We ran HSE06-D3(BJ)//r²SCAN+rVV10 on the reaction O-In(NMe2)2* + H2O → O-In(NMe2)(OH)* + HNMe2 (co-reactant's ligand exchange; following O-H* + In(NMe2)3 → O-In(NMe2)2* + HNMe2; the grafted In is bonded to one O and one OH of the surface) on hydroxylated rutile SnO2(110) with 4.7 terminal and 4.7 bridging OH groups per nm² (1.29 nm² surface cell) (remark: r2SCAN+rVV10 missed its lab check on barriers; sensitive to the slab's thickness; the starting fragment isn't quite the equation's) and found that its activation barrier (from the adsorbed state) is 0.49 eV, its transition-state energy (relative to the separated reactants) is -0.39 eV, its reverse barrier (from the adsorbed products) is 0.60 eV and its overall barrier (largest rise from any state to a later one, desorption included) is 0.80 eV.

We ran TASK on an interstitial O defect in the near-interface region of a SiO2/4H-SiC(11-20) stack (7.4 Å from interface 2 inside 4H-SiC, 1 C + 2 Si bonds in charge state +2, 4 Si bonds in charge state -2) (remark: one site in one model; one charge is only metastable; the same calculation in HSE06 missed its lab check) and found that its transition level above valence band of 4H-SiC (+2/+1) is -0.51 eV, its transition level above valence band of 4H-SiC (+1/0) is -0.05 eV and its transition level above valence band of 4H-SiC (0/-1) is 3.35 eV.

When the elementary step HCOOH* → HCO* + OH* over Mo(321) in the presence of 1.2 preadsorbed C6H6 species per nm² (surface cell area 1.67 nm²) is calculated with harmonic transition-state theory on optB88-vdW//rev-vdW-DF2 (remark: the same calculation in rev-vdW-DF2 missed its lab check on clean surfaces' barriers; any barrier to entering the layer is left out), the log10 of the reaction probability per collision from the gas (300 °C, if the layer doesn't block it) is 0.0.

We ran PBEsol on tetragonal P42/nmc ZrO2 with Sr and W substituting 6.25% and 6.25% of the cations, respectively (no applied stress, one SQS realization with cell contents Zr28Sr2W2O64) (remark: the same calculation in r2SCAN+rVV10 missed its lab check) and found that its mean static permittivity (at fixed strain) is 43.9, its lowest principal static permittivity (at fixed strain) is 26.3, its middle principal static permittivity (at fixed strain) is 48.5 and its highest principal static permittivity (at fixed strain) is 56.9.